| Formula | System | Method | Result |
|---|---|---|---|
| first transition structure for solution-phase (water) scission of the Si–N linkage of Si(NH2)2(OH)–N(SiH3)2, a silicon nitride cluster model, by HF2⁻ with NH4⁺ | 3 further explicit waters, etchant at 1 mol/L, its parts already together, associative path; at this point: Si-F forms | B3LYP-D4/C-PCM | length of the Si–N bond to the leaving group 1.719 Å; imaginary frequency magnitude 110 cm-1; interatomic distance r(Si-F) for the developing bond 2.550 Å; ∠(incoming group···central atom–leaving group) 87 degrees |
| first transition state in the aqueous cleavage of the Si-N bond of Si(OSi(OH)3)(OH)2-NHSiH3 (a cluster model of nitride with silica on it) by H3PO4 with H3O⁺ | 3 further explicit waters, etchant at 1 mol/L, its parts already together, associative path; at this point: Si-O forms | B3LYP-D4/C-PCM | length of the Si–N bond to the leaving group 1.870 Å; imaginary frequency magnitude 105 cm-1; interatomic distance r(Si-O) for the developing bond 2.422 Å; ∠(incoming group···central atom–leaving group) 178 degrees |
| second saddle point on the path by which water cleaves the Si–N bond of the SiCN model compound Si(CH3)2(NH2)-NHSiH3 in aqueous solution | 3 further explicit waters, in pure water, associative path; at this point: Si-N breaks and 2 H transfers | B3LYP-D4/C-PCM | length of the Si–N bond to the leaving group 1.975 Å; imaginary frequency magnitude 1034 cm-1 |
| second saddle point along the path for aqueous-phase Si–N cleavage by H2F3⁻ in a Si(NH2)(OH)2–N(SiH3)2 cluster representing silicon nitride | 3 further explicit waters, etchant at 1 mol/L, associative path; at this point: Si-F forms and H transfer | B3LYP-D4/C-PCM | length of the Si–N bond to the leaving group 1.781 Å; imaginary frequency magnitude 133 cm-1; interatomic distance r(Si-F) for the developing bond 2.286 Å; ∠(incoming group···central atom–leaving group) 171 degrees |
| transition state of the gas-phase ligand exchange Rh(Me-amd)(CO)2 + Si2H6 → RhH(CO)2 + CH3NC(CH3)N(CH3)SiH2SiH3 | singlet path; Me-amd: N,N'-dimethylacetamidinate | ωB97X-D3(BJ) | Si···N separation in the nascent bond 2.47 Å; Mayer bond order of the developing silicon–nitrogen bond 0.17 |
| third transition state in the aqueous cleavage of the Si-N bond of Si(OSiH3)2(NH2)-NHSiH3 (a cluster model of silicon oxynitride) by two HF | 3 further explicit waters, etchant at 1 mol/L, its parts already together, associative path; at this point: Si-F forms | B3LYP-D4/C-PCM | length of the Si–N bond to the leaving group 1.927 Å; imaginary frequency magnitude 63 cm-1; interatomic distance r(Si-F) for the developing bond 2.676 Å; ∠(incoming group···central atom–leaving group) 93 degrees |
| sixth intermediate in the aqueous cleavage of the Si-N bond of Si(NH2)2F-N(SiH3)2 (a cluster model of silicon nitride) by water (helped by NH3) | 3 further explicit waters, etchant at 1 mol/L, associative path; at this point: adduct | B3LYP-D4/C-PCM | length of the Si–N bond to the leaving group 1.971 Å |
| the second intermediate in the aqueous cleavage of the Si-N bond of Si(NHSiH3)(NH2)2-NHSiH3 (a cluster model of silicon nitride) by water (helped by NH3) | 3 further explicit waters, etchant at 1 mol/L, associative path; at this point: adduct | B3LYP-D4/C-PCM | length of the Si–N bond to the leaving group 1.747 Å; d(Si–O) of the new bond 1.727 Å; angle subtended at the central atom by the added group and the leaving group 94 degrees |